* AuCoSe2 (space group P63/mmc): PET-MAD-S 1.6 (machine-learned potential) wavenumber of the lowest-lying optical phonon at the Brillouin zone centre (negative if imaginary) 25.64 cm⁻¹